{"compound": "Cu1 Gd1 Ge24 H1 P5 Si32", "space_group": "P1", "method": "hybrid DFT (HSE06)", "theoretical band gap [eV]": 0.6}
{"compound": "Ba1 O4 Pb3", "space_group": "P6̄2c", "method": "vdW-DF-cx", "theoretical band gap [eV]": 2.1}